DFT results

DFT (r2SCAN) run on monoclinic Ta6S finished: formation energy = -0.3 eV per atom